r2SCAN run on polar orthorhombic Hf₀.₅Zr₀.₅O₂ (space group 29) with cation-site La at 6.25% and compensating O vacancies on 1.56% of the O sublattice, (001)-oriented film at +1% epitaxial strain, biaxial, one Hf₁₅Zr₁₅La₂O₆₃ special quasirandom structure, uniform switching through the Pbcm phase, oxygen ions passing through the cation planes (remark: the same calculation in r2SCAN+rVV10 missed its lab check; real films switch at far lower fields) finished: intrinsic coercive field for forward switching, from the steepest slope of the energy path = 16.8 MV/cm, theoretical intrinsic coercivity from the steepest slope of the polarization-reversal path, backward = 16.6 MV/cm
r2SCAN+rVV10 run on wurtzite AlN in which Zn replaces 8.33% of the cations and O replaces 8.33% of the anions, fully relaxed, one Al₄₄Zn₄N₄₄O₄ SQS, uniform switching through the layered hexagonal (P6_3/mmc) structure (remark: this method missed its lab check; real films switch at far lower fields) finished: intrinsic coercive field for forward switching, from the steepest slope of the energy path = 31.1 MV/cm, theoretical intrinsic coercivity from the steepest slope of the polarization-reversal path, backward = 29.9 MV/cm
r2SCAN+rVV10 run on polar orthorhombic (Pca21) Hf0.5Zr0.5O2 with Al on 6.25% of the cation sites and compensating vacancies on 1.56% of the O sites, (001) film at -1% biaxial strain, one quasi-random Hf15Zr15Al2O63 cell, uniform polarization reversal through the tetragonal structure (remark: this method missed its lab check; the tetragonal structure is distorted; real films switch at far lower fields) finished: intrinsic coercive field for forward switching, from the steepest slope of the energy path = 8.8 MV/cm, theoretical intrinsic coercivity from the steepest slope of the polarization-reversal path, backward = 6.4 MV/cm
LDA run on polar orthorhombic (Pca21) ZrO2 with Sc on 6.25% of the cation sites and compensating vacancies on 1.56% of the O sites, (111) film at 0% biaxial strain, one quasi-random Zr30Sc2O63 cell, uniform polarization reversal with the polar and spacer layers swapping roles (remark: the same calculation in r2SCAN+rVV10 missed its lab check; real films switch at far lower fields) finished: intrinsic coercive field for forward switching, from the steepest slope of the energy path = 8.4 MV/cm, theoretical intrinsic coercivity from the steepest slope of the polarization-reversal path, backward = 6.9 MV/cm